{"compound": "a-InGaZnO₄ (cooling rate 3 K/ps)", "system": "O atom (bonded to 1 In, 2 Ga and 1 Zn; 2.79 Å from the defect) at an O vacancy holding one H (charge +1; as H on metal; the missing O was bonded to 2 Ga and 1 Zn; nearest metals Ga at 1.8 Å, Ga at 2.0 Å, Zn at 2.7 Å, Zn at 2.9 Å and Zn at 3.2 Å)", "method": "r²SCAN", "remark": "not checked against measurements; a learned potential made the glass; without the cell's charged background, about 0.2 eV higher per unit of positive charge; with the core hole its sign may differ", "initial-state O 1s binding-energy shift (relative to its element's mean in the defect-free film) [eV]": 0.44, "initial-state O 1s binding-energy shift (relative to the same atom without the defect) [eV]": 0.46}